DFT results

Within HSE06 hybrid DFT, V_O defect in the interface region of a-HfO<sub>2</sub> on a-In<sub>2</sub>O<sub>3</sub> (3.7 Å into the amorphous In2O3 from interface 1, at a site bonded to 3 In) (remark: one site in one model; a lower structure may be missing; this method missed its lab check) is found to have an effective electron correlation energy, U_eff, of the defect in charge state +1 of -0.78 eV.
self-trapped holes (a peroxide at charge +2) in amorphous In-Ga-Zn oxide (In:Ga:Zn = 2:3:1) (on atoms within a few Å of an O site at the top of the valence band, originally bonded to Ga at 1.90 Å, Zn at 1.96 Å, In at 2.09 Å) was studied in HSE06 hybrid DFT (remark: a learned potential made the glass; not checked against measurements, and a related check on crystals missed; a single hole may be bound too weakly; one site in one model), where its defect correlation energy U_eff equals -1.03 eV.
interstitial oxygen close to the interface between Al<sub>2</sub>O<sub>3</sub> and GaN(0001) (3.8 Å into the amorphous Al2O3 from interface 1, the Ga face, (0001), of GaN against Al2O3, bonded to 2 Al + 1 O at charge 0, bonded to 3 Al at charge -2) was studied in r2SCAN meta-GGA (remark: one site in one model; the same calculation in HSE06 missed its lab check), where its effective electron correlation energy, U_eff, of the defect in charge state -1 equals -0.26 eV.
Within HSE06 hybrid DFT, O interstitial defect near the interface between SiO<sub>2</sub> and the underlying Si<sub>3</sub>N<sub>4</sub> (1.4 Å into the amorphous Si3N4 from interface 2, bonded to 2 Si at charge +2, bonded to 2 Si at charge -2) (remark: one site in one model; includes a wider rearrangement of the stack; its depth differs with its charge; this method missed its lab check) is found to have an effective electron correlation energy, U_eff, of the defect in charge state 0 of 1.53 eV.
Within TASK, an O vacancy near the interface of amorphous Al2O3 on monolayer WSe2 (2.1 Å into the amorphous Al2O3 from interface 1, at a site bonded to 3 Al) (remark: one site in one model; not converged with the cell's size; a lower structure may be missing; the same calculation in HSE06 missed its lab check) is found to have an effective electron correlation energy, U_eff, of the defect in charge state +1 of -0.94 eV.
interstitial H in the Al<sub>2</sub>O<sub>3</sub>/Si(001) interface region (3.7 Å into the Si from interface 1, the upper (001) face of Si against Al2O3, bonded to 2 Si at charge +1, bonded to 1 Si at charge -1) was studied in r2SCAN meta-GGA (remark: one site in one model; its depth differs with its charge; the same calculation in HSE06 missed its lab check), where its effective electron correlation energy, U_eff, of the defect in charge state 0 equals 0.22 eV.
O interstitial (O_i) near the interface, m-HfO<sub>2</sub>(001) on a-SiO<sub>2</sub> (2.3 Å into the monoclinic HfO2 from interface 2, bonded to 3 Hf at charge 0, bonded to 3 Hf at charge -2) was studied in HISS (remark: one site in one model; the defect moves or rebonds away from this site; its depth differs with its charge; the same calculation in HSE06 missed its lab check), where its effective electron correlation energy, U_eff, of the defect in charge state -1 equals -0.44 eV.
Within r2SCAN meta-GGA, interstitial B near the interface of HfO2/SiO2 on Si(001) (model 2) (0.0 Å into the amorphous SiO2 from interface 3, the second interface of SiO2 with HfO2, bonded to 2 O at charge +3, bonded to 2 Hf + 1 O at charge -1) (remark: one site in one model; a lower electronic state wasn't relaxed; includes a wider rearrangement of the stack; the defect moves or rebonds away from this site; not converged with the cell's size; its depth differs with its charge; the same calculation in HSE06 missed its lab check) is found to have an effective electron correlation energy, U_eff, of the defect in charge state 0 of -1.41 eV.